First-principles data

Q: What does DFT-r2SCAN give for triclinic Bi₂CoPb₂Pd₅Se₄ [P1] (remark: the magnetic order is undecided)?
A: The magnetic moment is 0.12 μB/atom.

Q: What does DFT-r2SCAN give for hexagonal Cu₂HfO₃ [P6₃cm]?
A: The volume is 13.4 Å³/atom.

Q: What does DFT-r2SCAN give for a monoclinic Ag₂BaO₈Te₂(100) slab [C2] (remark: perhaps lowered by a distortion)?
A: The surface energy is 0.43 J/m2.

Q: What does r2SCAN+rVV10 give for trigonal Co₂Rh [P3̄m1]?
A: The formation energy is 0.06 eV/atom.

Task: estimate the r2SCAN+rVV10 result for trigonal CoHfS₃ [P3̄m1].
Answer: volume 20.6 Å³/atom

Q: What does DFT-r2SCAN give for orthorhombic Fe₄LaSi₂ [Cmmm]?
A: The magnetic moment is 1.38 μB/atom.

Q: What does r2SCAN+U give for monoclinic CaCrO₆SrTi [C2/c]?
A: The shear modulus is 107 GPa and the Young's modulus is 270 GPa.

Q: What does r2SCAN+U give for tetragonal O₄RuTi [I4₁md]?
A: The formation energy is -2.16 eV/atom.

Task: estimate the DFT-r2SCAN result for YGeO3 [P21/m] (no spin).
Answer: volume 14.3 Å³/atom

Q: What does r2SCAN+DMFT at 600 K with a fixed double counting, paramagnetic give for tetragonal CoFe₇Rh₆ [P4/mmm]?
A: The paramagnet's gap by DMFT is 0.0 eV, the largest instantaneous local moment along one axis by DMFT is 2.95 μB and the paramagnet's largest lasting local moment along one axis by DMFT is 2.78 μB.

Task: estimate the DFT-r2SCAN result for La2MoO6 [R-3].
Answer: shear modulus 27 GPa and Young's modulus 72 GPa

Q: What does r2SCAN+U give for Al2WO6 [P-31m]?
A: The calculated band gap is 3.01 eV.